DFT results

Formula & Symmetry & Case & measured & Functional & Remark & Theoretical band gap [eV] \\
\hline
AuMgRbTe2 & I-4m2 & lattice parameters set to RbMgAgTe2 values & - & DD-RSH-CAM & - & 2.0 \\
Lu2S3 & Pnma & on the lattice of Bi2S3 & unstrained Lu2S3 (corundum, R-3c): band gap 3.18 eV & r²SCAN+D3(BJ) & - & 2.1 \\
Ga6SeTe8 & P3m1 & - & - & hybrid DFT (HSE06) & - & 0.0 \\
Al3InP3Sb & Pmm2 & uniaxial strain ∥ [001]: +2% & - & GW (G0W0@PBE) & - & 1.4 \\
Ti2RuNi2Ga5 & P4/mmm & - & - & hybrid DFT (HSE06) & - & 0.0 \\
MgRuIn & Amm2 & -3.6% biaxial strain in the (001) plane, other dimensions held & - & OFR2 & - & 0.0 \\
In2AlCu3Y3 & Amm2 & ordered, space group Amm2, 33% unlike pairs & - & BEEF-vdW & - & 0.0 \\
ZnMnF4 & P-1 & - & - & PBEsol+DMFT & not the ground state & 5.0 \\
ZnCd2Mg3Te6 & P-4m2 & - & - & hybrid DFT (HSE06) & - & 2.3 \\
Cd3Be2SSe4 & I-4m2 & lattice parameters set to Be2Zn3SSe4 values & - & hybrid DFT (HSE06) & - & 2.4 \\
MoVSnS6 & P3m1 & pressurized to 3 GPa & - & PBEsol+DMFT & - & 0.0 \\
MgRbK3P2 & R3m & lattice parameters set to K3RbCdP2 values & - & DFT (r2SCAN) & - & 0.9 \\
PdSrTe & I4_1md & - & - & DFT (r2SCAN) & - & 0.2 \\
AsOF & Cc & pressurized to 2 GPa & - & rVV10 & - & 3.8 \\
Fe2Pu & P6_3/mmc & - & - & HSE12s & - & 0.0 \\
AlIn4PSb4 & Imm2 & - & - & hybrid DFT (HSE06) & - & 0.4 \\
CBrAs & R3m & - & - & rVV10 & - & 2.5 \\
AlFe4Hf & F-43m & all spins aligned parallel & - & vdW-DF2 & - & 0.0 \\
HfNbCoSi2 & C2/m & -3% biaxial strain in the (010) plane & - & hybrid DFT (HSE06) & - & 0.0 \\
Ca2V3O8 & C2/m & - & - & N12 & - & 0.0 \\
Al5Cu2Ni2Rh & P4mm & +1% biaxial strain parallel to (001) & - & DFT (LDA) & - & 0.0 \\
3R-MoS2 & R3m & - & - & r²SCAN+rVV10 & - & 1.0 \\
V3SnS5Te3 & P3m1 & - & - & rev-vdW-DF2 & - & 0.0 \\
hafnium ditelluride (HfTe2) & I-42d & lattice parameters set to GeTe2 values & - & M06-HF & - & 5.2 \\